DFT results

According to PBEsol, Fe3Ir (P4/mmm) (biaxial ε∥ = +3.6%, (001) plane) has a D(E) averaged from about 0.2 eV below to about 0.2 eV above EF of 0.805 states/eV per atom, an average Fermi velocity of 3.141 10⁵ m/s, a spin polarization near EF of -13.57 %, a highest spin magnetic moment among all atomic sites of 2.735 μ_B, an elastic strain energy of 25.20 meV atom⁻¹ and an avg. in-plane stress (+ = tension) of 8.754 GPa.